Calculations on Cd-doped BaZrO3 perovskite (1 Cd replacing Ba per 8 f.u.) (stress-free, space group Pm, pseudocubic axes a ≤ b ≤ c, single domain at 0 K and fixed strain) with r²SCAN+rVV10 with PBEsol's Born charges and ε∞ (remark: not checked against measurements; the cell is polar, so this may be a frozen ferroelectric's response) yield a large-signal εr (E ∥ a, ±1 MV/cm) of 39.4, a P_ind along a at 1 MV/cm of 3.40 μC/cm² and a capacitive energy density at an a-axis electric field of 1 MV/cm of 1.69 J/cm³. With LDA, we obtain for perovskite BaTiO3:Nd,Al (4 Nd_Ba + 4 Al_Ti per 8 f.u.) (one quasi-random cell, stress-free, space group Cc, pseudocubic axes a ≤ b ≤ c, single domain at 0 K and fixed strain) (remark: the same calculation in r2SCAN+rVV10 missed its lab check) a large-signal permittivity along c over ±1 MV/cm of 55.7, an induced polarization P_ind at E = 1 MV/cm (along c, stiffer polarity) of 4.64 μC/cm², a capacitive energy density on charging to 1 MV/cm along +c or −c, whichever is dielectrically stiffer of 2.27 J/cm³, a field-induced polarisation along c at 1 MV/cm, softer sense of 5.05 μC/cm² and an electrostatic energy density stored under a field of 1 MV/cm applied in the softer sense of the c axis of 2.53 J/cm³. Calculations on perovskite SrHfO3 with 1 C for Hf in 8 formula units (stress-free, space group P1, pseudocubic axes a ≤ b ≤ c, single domain at 0 K and fixed strain) with LDA (remark: not checked against measurements) yield a large-signal permittivity along c over ±1 MV/cm of 24.5, an induced polarization P_ind at E = 1 MV/cm (along c, stiffer polarity) of 2.04 μC/cm², a capacitive energy density on charging to 1 MV/cm along +c or −c, whichever is dielectrically stiffer of 1.01 J/cm³, a field-induced polarisation along c at 1 MV/cm, softer sense of 2.12 μC/cm² and an electrostatic energy density stored under a field of 1 MV/cm applied in the softer sense of the c axis of 1.06 J/cm³. Calculations on perovskite SrTiO3 with 1 Bi for Sr and 1 Sc for Ti in 8 formula units (one quasi-random cell, stress-free, space group R3, pseudocubic axes a ≤ b ≤ c, single domain at 0 K and fixed strain) with LDA (remark: the same calculation in r2SCAN+rVV10 missed its lab check; the cell is polar, so this may be a frozen ferroelectric's response; omits the quantum motion that keeps real SrTiO3 non-polar) yield a large-signal permittivity along c over ±1 MV/cm of 78.1, an induced polarization P_ind at E = 1 MV/cm (along c, stiffer polarity) of 5.29 μC/cm², a capacitive energy density on charging to 1 MV/cm along +c or −c, whichever is dielectrically stiffer of 2.52 J/cm³, a field-induced polarisation along c at 1 MV/cm, softer sense of 8.36 μC/cm² and an electrostatic energy density stored under a field of 1 MV/cm applied in the softer sense of the c axis of 4.68 J/cm³. With GGA-PBEsol, we obtain for rutile-phase TiO2 containing 1 P in place of Ti and 1 N in place of O per 16 formula units (lowest arrangement found, stress-free, space group Cm, the ideal rutile cell's axes a ≤ b, single domain at 0 K and fixed strain) (remark: the same calculation in r2SCAN+rVV10 missed its lab check; the rutile cell is partly reconstructed; the rutile cell can't hold a distortion that may lower it; the cell is polar, so this may be a frozen ferroelectric's response; undoped rutile TiO2 comes out much too soft) a large-signal permittivity along c over ±1 MV/cm of 175, an induced polarization along c at 1 MV/cm of 15.36 μC/cm² and an energy-storage density W at E = 1 MV/cm (E ∥ c) of 7.24 J/cm³. With r²SCAN+rVV10 with PBEsol's Born charges and ε∞, we obtain for Hf-doped Sr4Ti3O10 (Ruddlesden-Popper phase, 2 Ti replaced per 2 formula units) (lowest arrangement found, stress-free, space group P21/c, the ideal Ruddlesden-Popper cell's axes a ≤ b, single domain at 0 K and fixed strain) (remark: this method missed its lab check; the Ruddlesden-Popper cell can't hold tilts that may lower it; its symmetry isn't settled) a b-axis large-signal dielectric constant κ for a ±1 MV/cm field swing of 137, an induced dipole moment per unit volume along b in a 1 MV/cm field of 12.05 μC/cm² and a dielectric energy density at an applied field of 1 MV/cm in the b direction of 3.81 J/cm³. With r²SCAN+rVV10 with PBEsol's Born charges and ε∞, we obtain for rocksalt MgO with 4 Mg replaced by Zn in a supercell of 16 formula units (one quasi-random cell, stress-free, space group Fmm2, pseudocubic axes a ≤ b ≤ c, single domain at 0 K and fixed strain) (remark: not checked against measurements; r2SCAN+rVV10 misses the rise in permittivity seen in real (Be,Mg)O films) a large-signal εr (E ∥ a, ±1 MV/cm) of 11.6, a P_ind along a at 1 MV/cm of 0.94 μC/cm² and a capacitive energy density at an a-axis electric field of 1 MV/cm of 0.47 J/cm³. With r²SCAN+rVV10 with PBEsol's Born charges and ε∞, we obtain for perovskite BaZrO3 with 1 W substituting for Zr and 1 Ba vacancy per 8 formula units (lowest arrangement found, stress-free, space group R3m, pseudocubic axes a ≤ b ≤ c, single domain at 0 K and fixed strain) (remark: not checked against measurements) a large-signal permittivity along c over ±1 MV/cm of 45.9, an induced polarization P_ind at E = 1 MV/cm (along c, stiffer polarity) of 3.58 μC/cm², a capacitive energy density on charging to 1 MV/cm along +c or −c, whichever is dielectrically stiffer of 1.71 J/cm³, a field-induced polarisation along c at 1 MV/cm, softer sense of 4.37 μC/cm² and an electrostatic energy density stored under a field of 1 MV/cm applied in the softer sense of the c axis of 2.32 J/cm³.